DFT results

compound  space group  system  method  remark  result
YSc2  P-3m1  Hf substituting for Y, 1 in 9  r2SCAN+D3(BJ)  -  average DOS within approximately ±0.4 eV of the Fermi level 1.598 states/eV per atom
TiPd₄Al₃  No. 166  -  r²SCAN  -  average DOS within approximately ±0.4 eV of the Fermi level 0.488 states/eV per atom
Zr6In4AlGa  I4/mmm  -  GGA-PBEsol  -  average DOS within approximately ±0.4 eV of the Fermi level 0.685 states/eV per atom; arithmetic mean of the Voigt and Reuss shear moduli 50.39 GPa; E_Hill 130.5 GPa; Γ-point frequency of the computational cell's topmost phonon branch 313.6 cm⁻¹; mixing enthalpy with respect to P4/mmm Zr₃In₂Al and P4/mmm Zr₃In₂Ga 2.739 meV/atom; Poisson's ratio (Hill) 0.295
IrGaAl₄  No. 70  -  HSE  -  average DOS within approximately ±0.4 eV of the Fermi level 0.275 states/eV per atom
HfZr₃N₄  No. 123  -  GAM  -  average DOS within approximately ±0.4 eV of the Fermi level 0.343 states/eV per atom
thortveitite-type Yb₂Si₂O₇  -  N_{O} center (site 1 of 3), 7.14% N  r²SCAN  doubtful  average DOS within approximately ±0.4 eV of the Fermi level 2.295 states/eV per atom
GaBi₃  No. 221  -  GGA-PBEsol  -  average DOS within approximately ±0.4 eV of the Fermi level 0.523 states/eV per atom
Sr₃Cu₄As₄  No. 164  La_{Sr} center (site 2 of 2), 1 in 9  r2SCAN+rVV10  -  average DOS within approximately ±0.4 eV of the Fermi level 0.343 states/eV per atom
Sc₄InN₃  No. 194  neutral Scᵢ center, 48-atom cell  r²SCAN  -  average DOS within approximately ±0.4 eV of the Fermi level 0.279 states/eV per atom
V₇Co  No. 229  Mo_{V} center (next to 8 V), 1 in 28  r²SCAN  -  average DOS within approximately ±0.4 eV of the Fermi level 1.188 states/eV per atom
Ta3MoSi2C6  P3m1  neutral Si-on-Mo antisite, 48-atom cell  MGGAC  -  average DOS within approximately ±0.4 eV of the Fermi level 0.343 states/eV per atom
Rb₃As₂  No. 15  Ba_{Rb} center (10-fold site), 1 in 18  r2SCAN+SOC  -  average DOS within approximately ±0.4 eV of the Fermi level 0.779 states/eV per atom
Ti8Al3  C2/m  In substituting for Al (next to 12 Ti), 1 in 9  BEEF-vdW  -  average DOS within approximately ±0.4 eV of the Fermi level 1.113 states/eV per atom
Rh₂Al₅  No. 194  Sn_{Al} center (next to 8 Al and 4 Rh), 1 in 20  GGA-PBEsol  -  average DOS within approximately ±0.4 eV of the Fermi level 0.222 states/eV per atom
Hf₃Rh₄In  No. 166  neutral Hf_{Rh} center (8-fold site), 32-atom cell  r2SCAN+rVV10  -  average DOS within approximately ±0.4 eV of the Fermi level 0.684 states/eV per atom
Ca₂RhPt₃  No. 166  Au_{Pt} center, 1 in 12  WC  -  average DOS within approximately ±0.4 eV of the Fermi level 0.563 states/eV per atom
Sc₄Pd₂NiZn  No. 166  neutral V_{Ni} center, 32-atom cell  r²SCAN  -  average DOS within approximately ±0.4 eV of the Fermi level 0.689 states/eV per atom
AuNiBi  F-43m  -  MN12-SX  -  average DOS within approximately ±0.4 eV of the Fermi level 0.339 states/eV per atom
Y3AgGa12  P4/mmm  -  r²SCAN  -  average DOS within approximately ±0.4 eV of the Fermi level 0.315 states/eV per atom
In4Ga3As2Sb5  P1  -  r²SCAN  -  average DOS within approximately ±0.4 eV of the Fermi level 0.480 states/eV per atom
Sc8CS4  R-3m  neutral S vacancy (site 2 of 2), 26-atom cell  BEEF-vdW  -  average DOS within approximately ±0.4 eV of the Fermi level 0.722 states/eV per atom
Pt₅InBi  No. 123  Sb_{Bi} center, 1 in 4  GGA-PBEsol  -  average DOS within approximately ±0.4 eV of the Fermi level 0.356 states/eV per atom
ScPt₆Al  No. 123  Ag_{Pt} center (next to 4 Al and 8 Pt), 1 in 24  SOGGA  -  average DOS within approximately ±0.4 eV of the Fermi level 0.518 states/eV per atom
BaV2P2  I4/mmm  As substituting for P, 1 in 10  GGA-PBEsol  -  average DOS within approximately ±0.4 eV of the Fermi level 0.654 states/eV per atom